{"formula": "α-cristobalite SiO2(101) (Si-H coverage 4.9 nm⁻²)", "case": "reaction Ru(tmm)(CO)3 → Ru(tmm)(CO)2* + CO (Ru(tmm)(CO)3 = tricarbonyl(trimethylenemethane)ruthenium), in-plane cell area 1.63 nm²", "xc": "optB88-vdW//r2SCAN+rVV10", "remark": "r2SCAN+rVV10 missed its lab check on barriers; a higher saddle may lie on the way", "Ea from the adsorbed state [eV]": 1.79, "ETS − E(separated reactants) [eV]": 1.24}
{"formula": "bare p(2×2) reconstruction of Si(100), dimers buckled", "case": "reaction SiMe3(NMe2) → SiMe3* + NMe2* (dissociative adsorption), in-plane supercell area 1.18 nm²", "xc": "rev-vdW-DF2//r2SCAN+rVV10", "remark": "r2SCAN+rVV10 missed its lab check on barriers", "activation barrier from the adsorbed state [eV]": 0.78, "saddle-point energy relative to the separated reactants [eV]": -0.76, "Ea,rev [eV]": 1.58}